Calculated properties

| Compound | Symmetry | Functional | V/N [Å3/atom] |
|---|---|---|---|
| Bi4In8Se3S | C222 | PBEsol | 26.9 |